First-principles data

Compound  Space group  Case  Theory  Remark  Result
Pd4As  P-421c  (101) surface, 7.6 Å film  TM  -  vacuum work function 4.55 eV
BaRhIn2  -  (001) film, about 8 Å thick, with Ga for the outermost In  PBEsol  -  N(E) within ~0.2 eV of EF 0.401 states/eV per atom
Al2PtCa  R3m, rhombohedral  Na dopant on a Ca site, 1-in-8 replacement  PBEsol  doubtful  N(E) within ~0.4 eV of EF 0.400 states/eV per atom
In2GaTeSe2  Cm  -  HSE06+D3  -  volume per atom 30.8 A^3/atom